Calculated properties

1. amorphous InGaZnO4 (cooled at 270 K/ps), Zn atom (bonded to 4 O; 3.81 Å from the defect) at interstitial H (charge +1; as a hydroxyl; nearest metals Ga at 2.5 Å, In at 2.7 Å, Zn at 3.0 Å, In at 3.2 Å and Ga at 3.6 Å): DFT-r2SCAN (remark: not checked against measurements; a learned potential made the glass; without the cell's charged background, about 0.2 eV higher per unit of positive charge; with the core hole its sign may differ) initial-state Zn 1s binding-energy shift (relative to its element's mean in the defect-free film) -0.15 eV, initial-state Zn 1s binding-energy shift (relative to the same atom without the defect) 0.02 eV
2. gallium zinc oxide (amorphous, 2 Ga per 1 Zn), Ga atom (neighbours O at 1.82, 1.85, 1.85 and 1.87 Å; nearest metal Ga at 3.03 Å; 2.55 Å from the defect) at interstitial H (charge 0; as H on metal; nearest metals Zn at 1.7 Å, Ga at 1.9 Å, Ga at 2.6 Å, Zn at 2.8 Å and Ga at 3.4 Å): DFT-r2SCAN (remark: a learned potential made the glass; the structure isn't a minimum in HSE06; this form is never the stable one in HSE06) net s spin on the atom (in its PAW sphere) -0.002 electrons, net p spin on the atom (in its PAW sphere) -0.003 electrons, net d spin on the atom (in its PAW sphere) -0.001 electrons
3. H-elimination step cyclo[CH(O)CH2CH2CHCHCH2CH2CH]* → cyclo[CCH2CH2CHCH(O)CH2CH2CH]* + H* on an Ir(211) slab: RPBE//rev-vdW-DF2 activation barrier from the adsorbed reactant 0.12 eV
4. cleavage of the Ti–O bond by HCl in water for the TiF3-OTi(OH)3 cluster model of TiO2, 3 additional explicit water molecules, 1 M preassociated etchant, incoming ligand binds to the metal first: LC-ωPBE-D3(BJ)/SMD//B3LYP-D4 (remark: this method missed its lab check; the metal has fewer neighbors than in many solids, so may react far more easily than its film; the metal may hold too few waters; ωB97M-V's barriers on metals are below measured ones; forms with a further bridge, which can be much lower, were left out) Gibbs energy barrier at 25 °C (largest rise from the reactants or any minimum reached first) 56.7 kJ/mol, log10 of the Eyring rate per bond in s⁻¹ (25 °C, 1 mol/L of preassociated etchant) 2.9
5. gas-phase abstraction Ru(CH2CHCHCH2)(PhEt) + CH3 → Ru(cyclo[C(CH2CH2)CHCHCHCHCH])(CH2CHCHCH2) + CH4, PhEt: ethylbenzene: r²SCAN-D4//ωB97X-D3(BJ) (remark: the same calculation in ωB97M-V missed its lab check on activation energies) activation enthalpy at 298 K (from separated reactants, doublet path) 42.8 kJ/mol
6. vacancy-compensated Pb-doped Pca2₁ Hf0.5Zr0.5O2, Pb on 9.38% of cation sites and vacancies on 4.69% of O sites, unstressed, disorder represented by a single Zr15Hf14Pb3O61 quasirandom cell: DFT-PBEsol (remark: not checked against measurements) mean optical permittivity 5.51
7. gaseous SbFCl, name: chlorofluoroantimony: ωB97X-D3(BJ) Sb-F distance 1.911 Å, Sb-Cl distance 2.318 Å, Cl-Sb-F angle 96 degrees
8. surface step SiH3OC(CF3)(CHC(CF3)(O))* → SiH2OC(CF3)(CHC(CF3)(O))* + H* on the Rh(211) surface: harmonic transition-state theory on RPBE//rev-vdW-DF2 (remark: a much lower path may exist; it probably has a faster way to split; no saddle was found on the path; further bonds break past the saddle) log10 of the forward rate constant in s⁻¹ (200 °C) 6.9, log10 of the forward rate constant in s⁻¹ (300 °C) 8.4, log10 of the forward rate constant in s⁻¹ (400 °C) 9.4, log10 of the backward rate constant in s⁻¹ (300 °C, per site at unit coverages) 1.9, log10 of the reaction probability per collision from the gas (300 °C) -7.0
9. NH3 on H-terminated 4H-SiC(000-1), all top-layer C dangling bonds capped by H, molecular adsorption, coverage 1.02 nm⁻²: r²SCAN+rVV10 shortest nonbonded distance from adsorbate N to surface H 2.57 Å, largest change in N-H bond length on adsorption 0.001 Å
10. bare tungsten(110), reaction [C2H3O2]* + Hf(NMe2)4 → NMe2* + [C2H3O2]Hf(NMe2)3* (Hf(NMe2)4 = tetrakis(dimethylamido)hafnium) at a full inhibitor layer of acetic acid (bound by AcOH → C2H3O2* + ½ H2; 7.4 per nm²), surface cell area 1.48 nm², p = 10 Pa: transition-state theory on optB88-vdW//r²SCAN+rVV10 (remark: not checked against measurements; from a constrained structure, not a true saddle; with estimated vibrations) log10 of the rate constant of the reaction from the adsorbed state in s⁻¹ (250 °C) -63.4
11. added oxygen atom in amorphous Ta2N, not ZPE-corrected, lowest-energy site of one cell, surrounding Ta atoms at 2.07, 2.13, 2.27 and 2.30 Å: DFT-r2SCAN (remark: not checked against measurements; the glass itself settled at a site, which makes this unsure; a most stable site has a host atom moved to another place, and a lower one may have been missed; a learned potential made the glass) solution energy at the most stable site (per atom, from triplet O2 gas) -4.37 eV
12. free-standing (101)-cut membrane of rutile-structured SnO2 (P42/mnm) comprising 6 cationic layers, -2% in-plane biaxial strain, unpassivated: one-shot HSE06 on r²SCAN+rVV10 orbitals and geometries (remark: not checked against measurements; a one-shot gap may be too wide; the k-mesh can miss a band edge) electron affinity (from the bulk band edge, mean of both faces) 5.67 eV